Q: What does DFT (PBE) give for KGdGeS4 (P21)?
A: The ΔH_f is -1.3 eV atom⁻¹.

Q: What does hybrid DFT (HSE06) give for orthorhombic Rb₂MnTe₂ (#72)?
A: The theoretical minimum direct band gap is 3.29 eV.

Task: estimate the DFT (r2SCAN) result for monoclinic LuPaPt₂ (#11).
Answer: ΔH_f -1.2 eV atom⁻¹

Q: What does a fit to the RPA's screening (on r2SCAN's bands) give for tetragonal RbTlSe₂ (#140)?
A: The screening wave vector is 1.17 Å⁻¹.